Calculated properties

rutile SnO2 (P42/mnm), N on O's site, charge -1 | DFT-PBEsol | distance from N to Sn (the 3 nearest Sn): 2.02 Å | stretching force constant between N and Sn (the 3 nearest Sn): 13.3 eV/Å² | distance from N to O (the nearest O): 2.67 Å | stretching force constant between N and O (the nearest O): 4.4 eV/Å²